Q: What does r2SCAN+rVV10 give for P2TeSe6 in R3 (at 300 K)?
A: The lattice thermal conductivity (a) is 1.3 W/(m K), the lattice thermal conductivity (b) is 1.3 W/(m K) and the lattice thermal conductivity (c) is 0.54 W/(m K).

Task: estimate the r²SCAN result for BeCu2GeS4 in I-42m (temperature: 600 K).
Answer: lattice thermal conductivity within one 100 nm grain (a) 2.6 W/(m K), lattice thermal conductivity within one 100 nm grain (b) 2.6 W/(m K) and lattice thermal conductivity within one 100 nm grain (c) 2.0 W/(m K)